Cs4ZnP2 [R-3m], -0.8% biaxial strain in the (0001) plane | SevenNet-l3i5+D3(BJ) (machine-learned potential) | E(ε) − E(0) 0.427 meV/atom | avg. in-plane stress (+ = tension) -0.201 GPa
Hg₂Cd₃SeTe₄ [R3m], biaxially strained by -1.6% in the (101̄0) plane | DFT (PBEsol) | E(ε) − E(0) 3.272 meV/atom | avg. in-plane stress (+ = tension) -1.004 GPa
In₂ZrF₆ (indium zirconium fluoride) [C2/m], -1% uniaxial strain parallel to [100] | DFT (r2SCAN) | E(ε) − E(0) 0.294 meV/atom | uniaxial tensile stress (negative in compression) -0.440 GPa
Ba2LiAuAs2 [P-6m2], -2% biaxial strain in the (10-10) plane | PET-OMat-S (machine-learned potential) | E(ε) − E(0) 6.532 meV/atom | avg. in-plane stress (+ = tension) -1.933 GPa
HgCd₄SSe₄ [R3m], biaxially strained by -0.8% in the (0001) plane | SOGGA | E(ε) − E(0) 1.125 meV/atom | avg. in-plane stress (+ = tension) -0.700 GPa
AgHg2GaTe4 [I-42m], -1.2% biaxial strain in the (001) plane | r²SCAN+D3(BJ)-ATM+SOC | E(ε) − E(0) 1.235 meV/atom | avg. in-plane stress (+ = tension) -0.515 GPa
ordered Ge₀.₅Si₂.₅N₄ [F4̄3m], +0.8% uniaxial strain parallel to [111] | PET-OMat-S (machine-learned potential) | E(ε) − E(0) 1.088 meV/atom | uniaxial tensile stress (negative in compression) 5.105 GPa
ordered Ge₀.₂₅Si₀.₇₅ [P4̄m2], biaxially strained by -1.5% in the (001) plane | WC | E(ε) − E(0) 4.854 meV/atom | avg. in-plane stress (+ = tension) -2.524 GPa
ordered Si₀.₅Ge₀.₅ [R3̄m], biaxially strained by +1% in the (112̄0) plane | PET-OMat-S (machine-learned potential) | E(ε) − E(0) 2.223 meV/atom | avg. in-plane stress (+ = tension) 1.615 GPa
Ba₂ZrTiN₄ (barium zirconium titanium nitride) [P4mm], +2.4% equibiaxial strain in (001), other strain components zero | MACE-MPA-0 (machine-learned potential) | E(ε) − E(0) 15.89 meV/atom | avg. in-plane stress (+ = tension) 5.708 GPa
GaIn₃P₃Sb [R3m], +3% uniaxial strain parallel to [11̄00] | DFT (r2SCAN) | E(ε) − E(0) 6.808 meV/atom | uniaxial tensile stress (negative in compression) 2.762 GPa
KAlSbH [R3m], +1% biaxial strain in the (0001) plane | PET-OMat-S (machine-learned potential) | E(ε) − E(0) 1.219 meV/atom | avg. in-plane stress (+ = tension) 0.716 GPa